First-principles data

## LuTiSi [#129], neutral silicon-on-titanium antisite, 24-site supercell
PBE results
density of states within about 0.4 eV of the Fermi level: 0.856 states/eV per atom

## covellite CuS [P63/mmc], Se substituting for S (5-fold site), 1 in 18
vdW-DF2 results
density of states within about 0.4 eV of the Fermi level: 0.308 states/eV per atom

## CuZn [#166], indium dopant on a zinc site, 1-in-16 replacement
PBEsol results
density of states within about 0.4 eV of the Fermi level: 0.265 states/eV per atom

## TiNbO4 [#44], nitrogen dopant on an oxygen site (next to 2 Nb and 1 Ti), doped with 12.5% nitrogen
r2SCAN results
remark: doubtful
density of states within about 0.4 eV of the Fermi level: 0.293 states/eV per atom

## WMoAl10 [P312], neutral W-on-Al antisite (site 2 of 5), 36-atom cell
PBE results
density of states within about 0.4 eV of the Fermi level: 0.292 states/eV per atom

## V6GaSi [Pm-3]
PBE results
remark: doubtful
density of states within about 0.4 eV of the Fermi level: 1.292 states/eV per atom
spin polarisation near the Fermi level: -8.44 %

## MnRhP4 [#10], neutral hydrogen in an interstitial position, 24-site supercell
LDA results
density of states within about 0.4 eV of the Fermi level: 0.247 states/eV per atom

## TiAl2GaO6 [R3]
r2SCAN results
density of states within about 0.4 eV of the Fermi level: 0.272 states/eV per atom
spin polarisation near the Fermi level: 99.98 %
largest spin moment on one atom: 0.900 μB